DFT results

A neutral Zr vacancy (V(Zr)) (site 2 of 5) in ordered Zr3In0.75Ga0.25 (space group P4/mmm) (32-atom host supercell) was studied in r2SCAN+SOC, where its average DOS within approximately ±0.4 eV of the Fermi level equals 0.895 states/eV per atom.
Within DFT-r2SCAN, the (100) surface of Fe2NiGa (space group I4/mmm) (5.2 Å film) is found to have an average DOS within approximately ±0.2 eV of the Fermi level of 0.799 states/eV per atom, a near-EF spin polarization of -58.63 % and a maximum site-projected spin moment of 2.943 Bohr magnetons.
The (11-20) face of Ba2Pd6AlSb (space group R-3m) (film thickness 10.3 Å) was studied in r2SCAN+SOC (remark: doubtful: it includes the strain energy of another functional's geometry), where its surface formation energy equals 0.9 J m-2.
Within DFT-r2SCAN, PdSn4 (space group C2/m) is found to have an average DOS within approximately ±0.4 eV of the Fermi level of 0.423 states/eV per atom.
The (0001) surface of Mg2PtSn (space group P63/mmc) (8.4 Å film) was studied in DFT-HSE06 (remark: doubtful: it includes the strain energy of another functional's geometry), where its surface formation energy equals 1.0 J m-2.
A two-dimensional crystal of ordered GaTe0.5S0.5 (space group P63mc) (1-layer) was studied in DFT (LDA) (remark: doubtful), where its conduction band minimum below the vacuum level equals 4.0 eV.
Within DFT-PBEsol, the (110) face of Fe2Co2Ni (space group I4mm) (film thickness 5.2 Å) is found to have a vacuum work function of 4.8 eV.
Substitutional Pt on the Cu site (Pt(Cu)) in Heusler TiCu2Al (1 in every 16 substituted) was studied in r2SCAN-L (remark: doubtful: it includes the strain energy of another functional's geometry), where its substitution energy equals -1.5 eV.
Pd substituting for Ir (next to 8 Ir and 4 Ru) in RuIr3 (space group P4/mmm) (1 in 24) was studied in DFT-r2SCAN, where its unit-cell edge length a equals 2.706 Å, its unit-cell parameter c equals 7.669 Å, its doped-site bond distance d_avg, averaged over the 12 nearest neighbours equals 2.729 Å and its relative change in volume per atom equals 0.123 %.
A neutral Li interstitial (Li(i)) in ScIn2CrS6 (space group R3) (40-atom cell, chemical potentials of the pure elements) was studied in DFT-HSE06 (remark: doubtful: it includes the strain energy of another functional's geometry), where its formation enthalpy equals -1.0 eV.
Within DFT-r2SCAN, HfTiMn2Cu8Ga4 (space group I4/mmm) is found to have a magnetic moment per atom of 0.5 μB per atom.
Within DFT-HSE06, substitutional Sc on the Mo site (Sc(Mo)) in δ1-molybdenum mononitride (x_Sc = 5.56%) is found to have an average DOS within approximately ±0.4 eV of the Fermi level of 0.421 states/eV per atom.